DFT results

PET-MAD-S 1.6 (machine-learned potential) gives WMo<sub>2</sub>Ni<sub>2</sub> (I4mm) (-2.4% uniaxial strain along [001]) an energy difference ΔE with respect to the unstrained lattice of 9.132 meV per atom and a uniaxial stress (tension positive) of -9.044 GPa.

MACE-MPA-0 (machine-learned potential) predicts that Pd<sub>7</sub>In (I4/mmm) (-4.5% uniaxial strain along [001], other dimensions held) has an energy difference ΔE with respect to the unstrained lattice of 18.44 meV per atom and a uniaxial stress (tension positive) of -8.607 GPa.

PET-MAD-S 1.6 (machine-learned potential) predicts that CrB-type NbB (+3% biaxial strain in the (010) plane, other dimensions held) has an energy difference ΔE with respect to the unstrained lattice of 37.88 meV per atom and an average in-plane stress (tensile positive) of 16.62 GPa.

SevenNet-0+D3(BJ) (machine-learned potential) predicts that C6H6N4O2 (P-1) (-1% biaxial strain in the (100) plane) has an energy difference ΔE with respect to the unstrained lattice of 0.214 meV per atom and an average in-plane stress (tensile positive) of -0.379 GPa.

PET-MAD-S 1.6 (machine-learned potential) predicts that cubic Mg<sub>2</sub>Si (+2.4% uniaxial strain along [111]) has an energy difference ΔE with respect to the unstrained lattice of 4.162 meV per atom and a uniaxial stress (tension positive) of 2.541 GPa.

DFT (PBEsol) gives M-Nb2O5 (I4/mmm) (+2% uniaxial strain along [110], other dimensions held) an energy difference ΔE with respect to the unstrained lattice of 5.196 meV per atom and a uniaxial stress (tension positive) of 5.593 GPa.

MACE-MPA-0 (machine-learned potential) gives LaCuGa<sub>3</sub> (I4mm) (+1% uniaxial strain along [110]) an energy difference ΔE with respect to the unstrained lattice of 0.507 meV per atom and a uniaxial stress (tension positive) of 0.823 GPa.

r2SCAN meta-GGA gives RbVBr<sub>6</sub> (F-43m) (+4.5% uniaxial strain along [001], other dimensions held) an energy difference ΔE with respect to the unstrained lattice of 2.031 meV per atom and a uniaxial stress (tension positive) of 0.420 GPa.

r2SCAN meta-GGA predicts that V<sub>2</sub>O<sub>5</sub> (Pbam) (+1.5% shear strain between [010] and [001]) has an energy difference ΔE with respect to the unstrained lattice of 0.360 meV per atom and a tangential stress of 0.556 GPa.

PET-OMat-S (machine-learned potential) gives LaCoIn<sub>5</sub> (P4/mmm) (+2.25% shear strain between [100] and [001]) an energy difference ΔE with respect to the unstrained lattice of 1.254 meV per atom and a tangential stress of 0.746 GPa.

r2SCAN meta-GGA predicts that Hf4TeSe3 (C2) (-0.8% biaxial strain in the (010) plane) has an energy difference ΔE with respect to the unstrained lattice of 1.966 meV per atom and an average in-plane stress (tensile positive) of -1.951 GPa.

PET-OMat-S (machine-learned potential) predicts that L10 FePt (P4/mmm) (+4.5% shear strain between [110] and [001]) has an energy difference ΔE with respect to the unstrained lattice of 9.438 meV per atom and a tangential stress of 4.797 GPa.

r2SCAN+D3(BJ) gives Bi<sub>3</sub>SbS<sub>2</sub>Te<sub>4</sub> (R3m) (-3.6% biaxial strain in the (0001) plane, other dimensions held) (remark: doubtful: two programs disagree under rev-vdW-DF2) an energy difference ΔE with respect to the unstrained lattice of 28.43 meV per atom.

PET-OMat-S+D3(BJ) (machine-learned potential) gives Bi<sub>2</sub>WO<sub>6</sub> (C2/m) (-4.5% uniaxial strain along [010]) an energy difference ΔE with respect to the unstrained lattice of 29.39 meV per atom and a uniaxial stress (tension positive) of -14.04 GPa.

rVV10 gives C<sub>4</sub>H<sub>5</sub>N<sub>3</sub>O<sub>5</sub> (P-1) (-1.2% biaxial strain in the (001) plane) an energy difference ΔE with respect to the unstrained lattice of 0.337 meV per atom and an average in-plane stress (tensile positive) of -0.455 GPa.

PET-MAD-S 1.6+D3(BJ) (machine-learned potential) predicts that cubic barium hexafluorostannate (No. 225) (+1.6% biaxial strain in the (111) plane) has an energy difference ΔE with respect to the unstrained lattice of 0.696 meV per atom and an average in-plane stress (tensile positive) of 0.293 GPa.